Mo4S3Se5 (P3m1), As substituting for S (site 3 of 3), 1 in 9 / PBE+D3(BJ) / substitution energy: 1.79 eV
La₂O₆ScY (Cm) / MACE-MPA-0+D3(BJ) (machine-learned potential) (remark: doubtful: the cell and its end members may not have kept one structure) / energy of mixing from LaYO3 and LaScO3 in the C2/m structure: 29.03 meV/atom
LiCuHBr (R3m), (11-20) surface, 3.8 Å film / DFT (PBE) / calculated smallest direct gap: 3.108 eV
C, O substituting for C in a sheet, 1 in 32 / DFT (PBEsol) / ionization potential: 4.04 eV
diiridium phosphide (Ir₂P) (Fm-3m), (111) facet, thickness t = 6.5 Å / DFT (PBE) / density of states within about 0.2 eV of the Fermi level: 0.532 states/eV per atom
orthorhombic silicon(IV) sulfide (Ibam) / HSE06@PBE / calculated widest gap near the Fermi level: 3.824 eV / calculated gap between filled and empty levels: 3.824 eV
Al₅CoNi₄ (P4/mmm), (110) facet, thickness t = 8.0 Å / r2SCAN meta-GGA / calculated band gap: 0.00 eV
Ga2PAs (P3m1), (11-20) surface, 3.9 Å film / DFT-LDA / electron affinity: 3.89 eV
MoNbS₄ (P-6m2), -1.2% biaxial strain in the (0001) plane / DFT (PBEsol) / density of states within about 0.4 eV of the Fermi level: 0.363 states/eV per atom
AgInSn (Cm), (010) facet, thickness t = 6.4 Å / DFT (PBEsol) (remark: doubtful) / density of states within about 0.2 eV of the Fermi level: 0.360 states/eV per atom
BCoFe (Ima2) / PET-OMat-S (machine-learned potential) / energy of formation: -0.29 eV per atom
GeO₇Sc₂Si (Cm) / DFT (PBE) / mean electron mass: 2.39 electron masses
Cd₄HgMgS₅Se (Cm) / SevenNet-0 (machine-learned potential) / volume: 26.5 Å³ per atom
ordered Mg₀.₅Hg₀.₅Se₀.₅Te₀.₅ (R3m) / DFT (PBEsol) / calculated widest gap near the Fermi level: 0.234 eV / calculated gap between filled and empty levels: 0.234 eV
FeB-type titanium monosilicide (Pnma), (100) facet, thickness t = 6.5 Å / DFT-LDA (remark: doubtful: it includes the strain energy of another functional's geometry) / surface energy: 2.57 J/m²
MnP-type vanadium(II) sulfide, (001) facet, thickness t = 11.4 Å / DFT (PBEsol) / work function: 4.53 eV
IrMoO₅ (Amm2) / SevenNet-0 (machine-learned potential) / lowest optical phonon at the zone centre (negative if imaginary): 81.81 cm⁻¹
cubic cadmium(II) fluoride, (111) facet, thickness t = 12.7 Å / DFT (PBE) / surface energy: 0.32 J/m²
PtTe (R-3m) / optB88-vdW / density of states within about 0.4 eV of the Fermi level: 0.471 states/eV per atom
FeGeMn₂ (Ama2), (100) facet, thickness t = 6.2 Å / DFT (PBE) / surface energy: 1.82 J/m²
C₂CrTi (R-3m), (11-20) facet, thickness t = 8.8 Å / DFT (PBE) (remark: doubtful) / work function: 4.15 eV
ordered Cd₀.₅Zn₀.₅Br₂ (C2/m), 2D sheet, 1 monolayer / PBE+D3(BJ) / ionization potential: 7.07 eV
MgZn2CdO4 (Pm) / SevenNet-l3i5 (machine-learned potential) / bulk modulus: 114 GPa
ordered NiGe₀.₅Si₀.₅ (Pmc2₁), (010) facet, thickness t = 16.8 Å / DFT-LDA / work function: 4.70 eV
GeSb2Se4 (R-3m), (11-20) surface, 7.6 Å film / DFT (PBEsol) / calculated smallest direct gap: 0.593 eV
CN₄Nb₃V₂ (Amm2), substitutional B impurity at the N site (site 2 of 4), B doping level: 12.5% / DFT (PBEsol) / density of states within about 0.4 eV of the Fermi level: 0.504 states/eV per atom
tetragonal tin monophosphide, (100) facet, thickness t = 11.5 Å / PW91 / density of states within about 0.2 eV of the Fermi level: 0.319 states/eV per atom
Ta2NbIr (Fm-3m), neutral Ta vacancy, 32-atom cell / r2SCAN+rVV10 / density of states within about 0.4 eV of the Fermi level: 0.633 states/eV per atom
CoNiAl2 (P4/mmm) / DFT (PBE) / energy of formation: -0.61 eV per atom
Ti4C3 (C2/m), Pb substituting for Ti (site 1 of 2), under +3% of biaxial strain in the (10-10) plane, 6.25% Pb / DFT (PBEsol) / density of states within about 0.4 eV of the Fermi level: 0.526 states/eV per atom
wurtzite ZnO (P63mc), (10-10) surface, 11.2 Å film / WC / electron affinity: 4.98 eV [expt.: electron affinity 4.6 eV (single crystal, (10-10) face, sputtered and annealed, extrapolated to time zero after annealing, ARUPS)]
BaGe₂Pb (C2/m) / MS2 (remark: doubtful: it includes the strain energy of another functional's geometry) / energy of formation: -0.30 eV per atom